Calculated properties

orthorhombic Ti2WVO8 (space group Cmmm) / DFT (PBEsol) (remark: not the ground state) / density of states within about 0.4 eV of the Fermi energy: 0.492 states/eV per atom / spin polarization around the Fermi energy: 40.97 % / largest local spin magnetic moment μ_spin: 1.363 μ_B
trigonal ZrTaNb4N6 (space group P3m1) / DFT-LDA / density of states within about 0.4 eV of the Fermi energy: 0.450 states/eV per atom